Calculated properties

formula, space group, theory, remark, photon energy at which the direct absorption coefficient reaches 1 μm⁻¹ [eV], computed optical absorption onset relative to E_g [eV], photon energy at which the direct absorption coefficient reaches 10 μm⁻¹ [eV], coefficient of direct absorption for 589 nm light [per μm], photovoltaic efficiency limit of a 0.5 μm film from direct optical transitions [%]
RbKAgBr3, P21/m, r2SCAN+rVV10 shifted to the HSE06 gap, -, 3.81, 0.03, 4.12, 0.00, 0.2
GdSO₃F, "P2₁/m, No. 11", r2SCAN shifted to the HSE06 gap, -, 6.37, 0.11, 7.90, 0.00, 0.0
UNaO₃Cl, "P2₁/m, No. 11", r2SCAN+rVV10 shifted to the HSE06 gap, -, 3.89, 0.11, 4.11, 0.00, 0.1
PbPdB₂O₆, "R-3, No. 148", r2SCAN shifted to the HSE06 gap, -, 2.78, 0.09, 2.87, 0.00, 7.1
NiPbLi₄O₆, "C2, No. 5", r2SCAN+U shifted to the HSE06 gap, -, 3.31, 0.39, 3.49, 0.00, 2.0
VAlKBr₆, "P-31c, No. 163", r2SCAN+U+rVV10 shifted to the HSE06 gap, -, 3.85, 0.24, 4.02, 0.00, 0.2
PuAc₂K₃S₆, "C2/m, No. 12", r2SCAN+rVV10 shifted to the HSE06 gap, -, 3.11, 0.27, 4.66, 0.00, 1.5
NdPr₂Rb₃O₆, "C2/m, No. 12", r2SCAN shifted to the HSE06 gap, 4f levels left out, 4.86, 0.06, 5.26, 0.00, 0.0
CoSb₂O₆, "P-31m, No. 162", r2SCAN+U shifted to the HSE06 gap, -, 3.71, 0.55, 4.94, 0.00, 0.5
AcOAt, P4/nmm, r2SCAN shifted to the HSE06 gap with spin–orbit coupling, -, 3.27, 0.09, 3.99, 0.00, 2.4
C₁₃H₁₅Cl₄NO₄, "P2₁, No. 4", r2SCAN+rVV10 shifted to the HSE06 gap, -, 4.65, 0.04, 4.65, 0.00, 0.0
LiInC₂O₆, "R-3, No. 148", r2SCAN shifted to the HSE06 gap, -, 6.24, 0.83, 6.53, 0.00, 0.0
Fr2MnF4, I4/mmm, r2SCAN+U shifted to the HSE06 gap, -, 6.30, 1.76, 7.62, 0.00, 0.0
NiHgCsF₆, "Imma, No. 74", r2SCAN+U shifted to the HSE06 gap, -, 3.51, 0.19, 4.81, 0.00, 1.1
AgSr₃SbO₆, "R-3c, No. 167", r2SCAN shifted to the HSE06 gap, -, 4.63, 1.13, 5.48, 0.00, 0.0
CdHoRbBr₆, "P-31c, No. 163", r2SCAN+rVV10 shifted to the HSE06 gap, 4f levels left out, 4.73, 0.05, 5.09, 0.00, 0.0
ZrCs₂Cl₈, "C2/m, No. 12", r2SCAN+rVV10 shifted to the HSE06 gap, -, 4.27, 0.16, 4.34, 0.00, 0.0
AlCm₃S₆, "Cmc2₁, No. 36", r2SCAN shifted to the HSE06 gap, -, 3.30, 0.22, 3.58, 0.00, 2.4
NaKTeCl₆, "P312, No. 149", r2SCAN+rVV10 shifted to the HSE06 gap, -, 3.87, 0.05, 3.93, 0.00, 0.1
Cs₂PuO₄H₂, "P-1, No. 2", r2SCAN shifted to the HSE06 gap, -, 3.02, 0.05, 3.09, 0.00, 4.3
MnNi₂Cl₆, "C2/m, No. 12", r2SCAN+U+rVV10 shifted to the HSE06 gap, -, 4.59, 0.90, 4.75, 0.00, 0.0
TiP2O7, C2/c, r2SCAN shifted to the HSE06 gap, -, 4.72, 0.13, 4.83, 0.00, 0.0
TaYO₄, "P2₁/c, No. 14", r2SCAN shifted to the HSE06 gap, -, 4.96, 0.66, 5.27, 0.00, 0.0
LuOCl, "R-3m, No. 166", r2SCAN+rVV10 shifted to the HSE06 gap, -, 6.47, 0.40, 6.87, 0.00, 0.0
alpha-Ti(HAsO₄)₂·H₂O, -, r2SCAN+rVV10 shifted to the HSE06 gap, -, 5.02, 0.04, 5.22, 0.00, 0.0
NaPTeO₅, "P-1, No. 2", r2SCAN shifted to the HSE06 gap, -, 5.19, 0.11, 5.56, 0.00, 0.0
YSeF, "R-3m, No. 166", r2SCAN shifted to the HSE06 gap, -, 3.46, 0.88, 3.60, 0.00, 1.0
C6H4CrErNO6, P212121, r2SCAN+rVV10 shifted to the HSE06 gap, 4f levels left out, 3.69, 0.10, 4.06, 0.00, 0.5
C₁₀H₁₀CdCl₂N₂S₂, "C2/c, No. 15", r2SCAN+rVV10 shifted to the HSE06 gap, -, 3.37, 0.06, 3.38, 0.00, 1.9
MnP₄O₁₁, "P-1, No. 2", r2SCAN+U shifted to the HSE06 gap, -, 6.52, 1.28, 8.55, 0.00, 0.0
NbSrRbS₄, "P2₁/m, No. 11", r2SCAN+rVV10 shifted to the HSE06 gap, -, 3.37, 0.32, 3.50, 0.00, 1.9
PtBa₆S₅, "C2/m, No. 12", r2SCAN+rVV10 shifted to the HSE06 gap, -, 3.36, 0.08, 3.41, 0.00, 1.9